DFT results

amorphous phase of InGaZnO4 (3 K/ps quench), Ga atom (bonded to 4 O; to 5 O without the defect; 3.31 Å from the defect) at an O vacancy holding one H (charge +1; as H on metal; the missing O was bonded to 1 In, 1 Ga and 2 Zn; nearest metals Zn at 1.7 Å, Zn at 1.8 Å, Ga at 2.1 Å, In at 3.0 Å and Zn at 3.2 Å); LAK on r2SCAN geometries (remark: such values missed their lab check; a learned potential made the glass; includes a lasting rearrangement of the glass); nuclear quadrupole coupling constant C_Q of ⁷¹Ga 14.1 MHz